Simulation summary

Crystal	Space group	Case	Theory	Result
tetragonal NbTaHfSi3	I4mm	-	SevenNet-l3i5 (machine-learned potential)	lowest q = 0 optical phonon frequency ν_opt (minus sign if imaginary) 34.25 1/cm
hexagonal VBiTe4	P-6m2	-	PBE+D3(BJ)	atomic volume 27.1 A^3/atom
Cu6Zn	R-3m	+3% biaxial strain in the (0001) plane, other dimensions held	PBEsol	density of states N(E) averaged over approximately E_F ± 0.2 eV 0.292 states/eV per atom; ΔE vs. the undeformed cell 20.12 meV per atom; average in-plane stress (σ_xx + σ_yy)/2 (tensile > 0) 8.948 GPa
tetragonal Al2Ni9Tb	I4_1/amd	-	PBE	a-axis lattice constant 9.816 Å; unit-cell parameter c 6.302 Å